A Ga atom (bonded to 5 O; 2.76 Å from the defect) at interstitial H (charge -1; as a hydroxyl; nearest metals In at 2.6 Å, In at 2.6 Å, Ga at 2.7 Å, Ga at 2.8 Å and In at 2.8 Å) in low-density a-InGaZnO4 (ρ = 5.24 g/cm³) was studied in LAK on r2SCAN geometries (remark: such values missed their lab check; a learned potential made the glass; metals trap two of the electrons, and in HSE06 such forms are almost never as stable as charge +1), where its quadrupole coupling C_Q of ⁷¹Ga equals 16.9 MHz.